DFT results

[r2SCAN on HSE06 geometries] BN (space group F-43m), C on N's site next to C on N's site, charge -1, spin 1/2, about C2v symmetry, nucleus: B with 1 C at 1.56 Å and 3 N at 1.57 to 1.58 Å, 1.56 Å from the atom with the most spin, mean of 4 alike: ¹¹B quadrupolar coupling constant C_Q = -1.73 MHz, integrated spin magnetization in the atom's Voronoi volume = -0.004 electrons